Calculated properties

Crystal, Symmetry, Functional, Result
FeBO3, Pnma, r2SCAN+U, minimum B–O interatomic distance 1.37 Å; minimum Fe–O interatomic distance 2.00 Å
NiPd9Pt2, P4/mmm, DFT-r2SCAN, minimum Ni–Pd interatomic distance 2.69 Å; nearest-neighbour spacing d(Pd–Pd) 2.69 Å; minimum Pd–Pt interatomic distance 2.75 Å
HfTa2Mn3, P4/mmm, DFT-r2SCAN, minimum Ta–Mn interatomic distance 2.61 Å; minimum Hf–Mn interatomic distance 2.72 Å
LaY2ZrO, P4/mmm, DFT-r2SCAN, minimum Y–O interatomic distance 2.37 Å; minimum La–O interatomic distance 2.65 Å; minimum La–Zr interatomic distance 3.35 Å
Na4NiCr3Se8, R-3m, DFT-r2SCAN, minimum Ni–Se interatomic distance 2.52 Å; minimum Cr–Se interatomic distance 2.55 Å; minimum Na–Se interatomic distance 2.94 Å
BaMg2Sn2, P4/nmm, DFT-r2SCAN, minimum Mg–Sn interatomic distance 2.81 Å; minimum Ba–Mg interatomic distance 3.73 Å
SrPd2Si, Pmmn, DFT-r2SCAN, minimum Pd–Si interatomic distance 2.49 Å; minimum Sr–Pd interatomic distance 3.18 Å
C8H16N2O4, P21/c, r2SCAN+rVV10, minimum C–H interatomic distance 1.09 Å; minimum C–O interatomic distance 1.23 Å; minimum C–N interatomic distance 1.35 Å; minimum O–N interatomic distance 1.39 Å
Cu5CdBr12, C2/m, r2SCAN+U+rVV10, minimum Cu–Br interatomic distance 2.43 Å; minimum Cd–Br interatomic distance 2.66 Å
Ca2Y2Pd3, R-3m, DFT-r2SCAN, minimum Y–Pd interatomic distance 2.91 Å; minimum Ca–Pd interatomic distance 3.10 Å
Ca2Ni4AsP3, P-4m2, DFT-r2SCAN, minimum Ni–P interatomic distance 2.27 Å; minimum Ni–As interatomic distance 2.32 Å; minimum Ca–P interatomic distance 3.02 Å
SrMg3Al, P21/m, DFT-r2SCAN, minimum Mg–Al interatomic distance 2.83 Å; minimum Sr–Al interatomic distance 3.36 Å
La6Ir2AsSe3, C2/m, r2SCAN+rVV10, minimum La–Ir interatomic distance 2.86 Å; minimum La–As interatomic distance 3.02 Å; minimum La–Se interatomic distance 3.09 Å
Li4Fe2Ti3V3O16, P1, r2SCAN+U, minimum Li–O interatomic distance 1.75 Å; minimum V–O interatomic distance 1.86 Å; minimum Ti–O interatomic distance 1.90 Å; minimum Fe–O interatomic distance 2.00 Å
La6Mg2ON, Fm-3m, r2SCAN+rVV10, minimum La–N interatomic distance 2.54 Å; minimum La–O interatomic distance 2.59 Å; minimum La–Mg interatomic distance 3.63 Å
SrMnF6, R-3, r2SCAN+U, minimum Mn–F interatomic distance 1.81 Å; minimum Sr–F interatomic distance 2.45 Å
Nb5Al3, I4/mcm, DFT-r2SCAN, nearest-neighbour spacing d(Al–Al) 2.53 Å; nearest-neighbour spacing d(Nb–Nb) 2.53 Å; minimum Nb–Al interatomic distance 2.75 Å
C18H20N2, P21/c, r2SCAN+rVV10, minimum C–H interatomic distance 1.08 Å; minimum C–N interatomic distance 1.28 Å; nearest-neighbour spacing d(C–C) 1.39 Å
K2SrPaTe4, P2/m, r2SCAN+rVV10, minimum Pa–Te interatomic distance 3.07 Å; minimum Sr–Te interatomic distance 3.29 Å; minimum K–Te interatomic distance 3.43 Å
Pt3Ga2As, Cmcm, DFT-r2SCAN, minimum Pt–As interatomic distance 2.52 Å; minimum Pt–Ga interatomic distance 2.56 Å
NaTl2NpBr6, P21/c, r2SCAN+U, minimum Np–Br interatomic distance 2.90 Å; minimum Na–Br interatomic distance 2.93 Å; minimum Tl–Br interatomic distance 3.30 Å
Ca2MnIr2, C2/c, DFT-r2SCAN, minimum Mn–Ir interatomic distance 2.50 Å; minimum Ca–Ir interatomic distance 3.01 Å
VMo2CoP4, P-3m1, DFT-r2SCAN, minimum Co–P interatomic distance 2.24 Å; minimum V–P interatomic distance 2.42 Å; minimum Mo–P interatomic distance 2.45 Å
Hf2MnRu, Fm-3m, DFT-r2SCAN, minimum Hf–Mn interatomic distance 2.79 Å; minimum Hf–Ru interatomic distance 2.79 Å
Na2Si3O7, C2/c, DFT-r2SCAN, minimum Si–O interatomic distance 1.59 Å; minimum Na–O interatomic distance 2.31 Å
W2N3, P31, DFT-r2SCAN, minimum W–N interatomic distance 1.97 Å
Mn2Ti3Sn(PO4)6, R3, r2SCAN+U, minimum P–O interatomic distance 1.51 Å; minimum Ti–O interatomic distance 1.89 Å; minimum Sn–O interatomic distance 2.00 Å; minimum Mn–O interatomic distance 2.19 Å
MoMn2Pd9, P4/mmm, DFT-r2SCAN, minimum Mo–Pd interatomic distance 2.72 Å; nearest-neighbour spacing d(Pd–Pd) 2.72 Å; minimum Mn–Pd interatomic distance 2.73 Å
VTc2O9, Cmc21, r2SCAN+rVV10, minimum V–O interatomic distance 1.56 Å; minimum Tc–O interatomic distance 1.68 Å
Th2Co7, P63/mmc, DFT-r2SCAN, nearest-neighbour spacing d(Co–Co) 2.44 Å; minimum Th–Co interatomic distance 2.84 Å
UBr2F, R3m, r2SCAN+rVV10, minimum U–F interatomic distance 2.41 Å; minimum U–Br interatomic distance 3.10 Å
La2Rh3GaGe4, P-4m2, DFT-r2SCAN, minimum Rh–Ge interatomic distance 2.45 Å; minimum Ga–Ge interatomic distance 2.59 Å; minimum La–Ge interatomic distance 3.27 Å